## AlN (2H polytype, 20 µm layer, dopant conc. 2E+15 cm⁻³)
DFT (PBEsol) results
ΔE_f relative to the binaries: 0.0 meV per atom

## Ga3InAs4 under −1.5% strain
DFT (PBEsol) results
ΔE_f relative to the binaries: 17.3 meV per atom

## 30-µm-thick zinc-blende GaN drift layer with a doping concentration of 2×10¹⁵ cm⁻³
DFT (PBEsol) results
ΔE_f relative to the binaries: 6.5 meV per atom

## AlGaAs2 film of thickness 0.5 µm and doping density 5 × 10^16 cm^-3
DFT (PBEsol) results
ΔE_f relative to the binaries: 4.4 meV per atom

## 1.13-µm-thick Ga2AsP layer doped at 1 × 10¹⁵ cm⁻³
DFT (PBEsol) results
ΔE_f relative to the binaries: 8.4 meV per atom

## 10 µm thick, 1×10¹⁶ cm⁻³ doped wurtzite AlGa3N4 drift region
DFT (PBEsol) results
ΔE_f relative to the binaries: 4.1 meV per atom

## 0.5-µm-thick AlIn3As3P layer doped at 1 × 10¹⁵ cm⁻³
DFT (PBEsol) results
ΔE_f relative to the binaries: 36.5 meV per atom

## 10 µm of 2H-AlGaN2, doped to 2e15 cm⁻³
DFT (PBEsol) results
ΔE_f relative to the binaries: 7.9 meV per atom

## 0.5 µm of AlGa2InAs3P, doped to 1e15 cm⁻³
DFT (PBEsol) results
ΔE_f relative to the binaries: 36.8 meV per atom

## GaIn3As3P at −1.8% strain
DFT (PBEsol) results
ΔE_f relative to the binaries: 33.9 meV per atom

## 1 µm of GaP, doped to 1e15 cm⁻³
DFT (PBEsol) results
ΔE_f relative to the binaries: 0.0 meV per atom

## 10-µm-thick zinc-blende BP drift layer with a doping concentration of 7×10¹⁵ cm⁻³
DFT (PBEsol) results
ΔE_f relative to the binaries: 0.0 meV per atom